Calculated properties

r²SCAN predicts that Ag solute at the Σ19 (116)/[1-10] symmetrical tilt grain boundary of bcc Mo (one solute atom per 0.61 nm²) (remark: only its sign was checked against measurements) has a solute-induced change in the work of separation per solute atom in the Rice-Wang model, lowest-energy site on either fracture surface (negative = embrittling) of -1.40 eV and an areal change in separation energy caused by the solute, for the most favorable site on either fracture surface of -0.37 J m⁻².